{"compound": "Sb2S2Se", "space_group": "R-3m", "method": "PET-OMat-S+D3(BJ) (machine-learned potential)", "remark": "without LO-TO splitting", "ω_max(Γ) [1/cm]": 278}
{"compound": "SrAl2Te4", "space_group": "I422", "method": "r²SCAN", "remark": "without LO-TO splitting", "ω_max(Γ) [1/cm]": 353}
{"compound": "MoPd₃", "space_group": "R3̄m", "system": "+2.25% shear, axes [11̄00] and [112̄0]", "method": "AM05", "density of states N(E) averaged over approximately EF ± 0.2 eV [states/eV per atom]": 1.027, "mean Fermi speed [10⁵ m/s]": 3.888}
{"compound": "Sn3Ge4C", "space_group": "P3m1", "system": "+2% uniaxial strain along [0001], other dimensions held", "method": "GGA-PBEsol", "remark": "without LO-TO splitting", "ω_max(Γ) [1/cm]": 544}